Ni6AuIn4Bi (space group P-6m2), Sn substituting for In (site 2 of 3), 1 in 12
functional: r2SCAN+SOC
remark: doubtful: it includes the strain energy of another functional's geometry
substitution energy E$_{sub}$: 0.02 eV

tetragonal Rb$_{2}$MgMnF$_{6}$ (space group P4/mmm, no. 123), $\mathrm{Ag_{Mg}}$, 1 of 4 replaced
functional: r2SCAN+rVV10
remark: not the ground state
substitution energy E$_{sub}$: 6.58 eV

SnSiC2 (space group R3m), Al substituting for Sn, 1 in 7
functional: GGA-PBEsol
substitution energy E$_{sub}$: -1.61 eV

Sc4InBiO (space group P21/m), Sb substituting for Sc (site 1 of 3), 1 in 16
functional: HSE
remark: doubtful: it includes the strain energy of another functional's geometry
substitution energy E$_{sub}$: 1.35 eV

tetragonal Ru$_{2}$Al$_{3}$ (space group I4/mmm, no. 139), $\mathrm{Co_{Al}}$ (next to 6 Al and 8 Ru), 1 of 15 replaced
functional: GGA-PBEsol
substitution energy E$_{sub}$: 2.16 eV

hexagonal PtPd$_{3}$ (space group P$\bar{6}$m2, no. 187), $\mathrm{Cu_{Pt}}$, 1 of 9 replaced
functional: GGA-PBEsol
substitution energy E$_{sub}$: -0.10 eV

trirutile ZnTa$_{2}$O$_{6}$, $\mathrm{Ir_{Zn}}$, 1 of 4 replaced
functional: LDA
remark: doubtful: it includes the strain energy of another functional's geometry
substitution energy E$_{sub}$: 3.63 eV

monoclinic Cd$_{2}$Zn$_{2}$SeTe$_{3}$ (space group C2, no. 5), $\mathrm{Sb_{Te}}$ (site 1 of 2), 1 of 12 replaced
functional: PET-OMat-S (machine-learned potential)
substitution energy E$_{sub}$: 1.29 eV

orthorhombic BaTiO$_{3}$ (space group C222$_{1}$, no. 20), $\mathrm{Mg_{Ba}}$ (site 1 of 2), 1 of 6 replaced
functional: optB88-vdW
remark: doubtful: it includes the strain energy of another functional's geometry
substitution energy E$_{sub}$: 2.65 eV

rock-salt YN (space group Fm$\bar{3}$m, no. 225), $\mathrm{Sc_{Y}}$, 1 of 16 replaced
functional: PET-OMat-S (machine-learned potential)
substitution energy E$_{sub}$: 0.05 eV

orthorhombic CsYZnTe$_{3}$ (space group Cmcm, no. 63), $\mathrm{As_{Te}}$ (6-fold site), 1 of 18 replaced
functional: r²SCAN
substitution energy E$_{sub}$: 1.91 eV

delafossite CuInO$_{2}$ (space group R$\bar{3}$m, no. 166), $\mathrm{Li_{In}}$, 1 of 7 replaced
functional: PET-OMat-S (machine-learned potential)
substitution energy E$_{sub}$: 0.86 eV

Ni3Sn-type Ti$_{3}$In, $\mathrm{Au_{In}}$, 1 of 6 replaced
functional: r2SCAN+SOC
substitution energy E$_{sub}$: 0.04 eV

Mn5Si3-type Zr5Si3 (space group P63/mcm), Ta substituting for Zr (8-fold site), 1 in 20
functional: r²SCAN
substitution energy E$_{sub}$: 0.34 eV

trigonal Zr$_{2}$PdNi$_{3}$Al$_{2}$ (space group P3m1, no. 156), $\mathrm{Ga_{Al}}$ (next to 3 Ni and 3 Pd), 1 of 8 replaced
functional: r²SCAN
substitution energy E$_{sub}$: 0.19 eV

monoclinic ordered PdGe$_{0.25}$Si$_{0.75}$ (space group Pm, no. 6), $\mathrm{Ni_{Si}}$ (site 3 of 3), 1 of 12 replaced
functional: r2SCAN+rVV10
substitution energy E$_{sub}$: 0.55 eV